MnCo₄Ga₃ [No. 166], (0001)-plane biaxial strain: -2.4%; SevenNet-0 (machine-learned potential); volume 11.5 A^3/atom
NiZnGe [Pmmm]; SevenNet-0 (machine-learned potential); volume 15.2 A^3/atom
Rb2SiGeH6 [Pm]; DFT (PBEsol); volume 17.2 A^3/atom
Sr2N2Cl [C2/c]; hybrid DFT (HSE06); volume 20.0 A^3/atom
ScMn₂Si₂ [No. 139]; hybrid DFT (HSE06) (remark: doubtful); volume 16.7 A^3/atom
TiPt₄Al₃ [No. 123]; PET-OMat-S (machine-learned potential); volume 15.1 A^3/atom
CdIn₂SiO₆ [No. 146]; WC; volume 11.6 A^3/atom
Mg₂TiAl [No. 123]; MACE-MPA-0 (machine-learned potential); volume 18.5 A^3/atom
Hf₂PdSi₂ [No. 71], pressurized to 4.5 GPa; r2SCAN+D3(BJ); volume 15.9 A^3/atom
Li₄CaN₂ [No. 166]; DFT (r2SCAN); volume 12.2 A^3/atom
LiHfIrSn [No. 216]; r2SCAN+D3(BJ); volume 16.3 A^3/atom
InGa₂ [No. 141]; hybrid DFT (HSE06); volume 21.7 A^3/atom
GaAlNSb [P-4m2]; DFT (PBEsol); volume 18.2 A^3/atom
ZnHg3SSe2Te [Pmm2]; PET-OMAD-S (machine-learned potential); volume 27.3 A^3/atom
ScCu₂GaO₄ [No. 164]; PET-OMat-S+D3(BJ) (machine-learned potential); volume 12.0 A^3/atom
NbW₅Mo₂ [No. 139]; r2SCAN+SOC; volume 16.1 A^3/atom